Task: estimate the HSE result for K2BaCdP2 (space group Pmc2_1).
Answer: calculated minimum direct energy gap 1.11 eV and calculated E_gap with SO coupling 1.08 eV

Task: estimate the r2SCAN+rVV10 result for C22H14Br2O2 (space group P-1).
Answer: calculated minimum direct energy gap 1.55 eV